Calculated properties

[r²SCAN+rVV10] BaHfSb2 (R-3m): total magnetic moment per atom = 0.0 μB/atom
[r2SCAN meta-GGA] LaRh3O6 (C2/m): total magnetic moment per atom = 0.0 μB/atom
[r²SCAN+rVV10] tetragonal BaN₄PaRe (P4/nmm): total magnetic moment per atom = 0.0 μB/atom
[r2SCAN meta-GGA] monoclinic Li₆O₁₆TiW (C2/m): total magnetic moment per atom = 0.1 μB/atom
[r2SCAN meta-GGA] hexagonal Ga₃MoTi₅ (P6₃/mcm): total magnetic moment per atom = 0.1 μB/atom
[HSE06 hybrid DFT] triclinic BCu₁₆O₃₂Y₇ (P1) (remark: the magnetic order is undecided): total magnetic moment per atom = 0.0 μB/atom
[HSEsol] Na3Li3BeS4 (P63mc): total magnetic moment per atom = 0.0 μB/atom
[r²SCANh] monoclinic Cd₂Cs₂O₃ (C2/m): total magnetic moment per atom = 0.0 μB/atom
[r²SCAN+rVV10] LiAg2SbSeS3 (Cm): total magnetic moment per atom = 0.0 μB/atom
[r²SCAN+rVV10] orthorhombic CrInNbO₇ (Pca2₁): total magnetic moment per atom = 0.0 μB/atom
[r2SCAN meta-GGA] orthorhombic Ga₂PrPt (Cmcm) (remark: 4f moments left out): total magnetic moment per atom = 0.0 μB/atom
[r²SCAN+rVV10] tetragonal Ba₄CsNaO₂₀Ta₆ (P4mm): total magnetic moment per atom = 0.0 μB/atom
[r2SCAN meta-GGA] La2Si2O7 (C2/m): total magnetic moment per atom = 0.0 μB/atom
[r2SCAN meta-GGA] ullmannite-type PdSbSe: total magnetic moment per atom = 0.0 μB/atom
[r²SCAN+U] orthorhombic Li₂MnO₁₂P₄ (Pnma): total magnetic moment per atom = 0.0 μB/atom
[r2SCAN meta-GGA] orthorhombic Al₄C₄Si (Pnnm): total magnetic moment per atom = 0.0 μB/atom